{"formula": "Th4Ru7Ge6", "sg": "Im-3m, cubic", "xc": "r²SCAN", "net spin moment [μ_B/atom]": 0.00}